DFT results

Ni2SbTe2 (space group #194)
functional: r2SCAN, for the best-conducting or the mean polarisation
remark: above a zero of ε1 at 0.94 eV that is too damped to count
lowest plasmon energy for the most conductive or the average polarisation: 17.91 eV

MgY3 (space group #166)
functional: r2SCAN
mass density: 3.79 g/cm^3
cohesive energy Ec: 3.47 eV atom⁻¹
DOS at EF: 0.695 per eV per atom

lanthanum gallium garnet (La3Ga5O12) (space group #230)
functional: r2SCAN
total magnetic moment per atom: 0.00 μB per atom

MoSiO4 (space group #9)
functional: r2SCAN+U
total magnetic moment per atom: 0.00 μB per atom

CrC2O4F6 (space group #166)
functional: HSE06
calculated E_gap: 2.14 eV

Ho2CsTe3 (space group #194)
functional: r2SCAN
rms electron velocity at the Fermi level: 6.03 10⁵ m/s
intermediate plasma frequency ωp normalized to the smallest ωp: 4.5

Ga8Cu2La (100) (space group #139)
functional: r2SCAN
surface formation energy: 0.87 J/m²

C2H4B7N7 (space group #6)
functional: r2SCAN+rVV10
formation energy from the elements: -1.04 eV atom⁻¹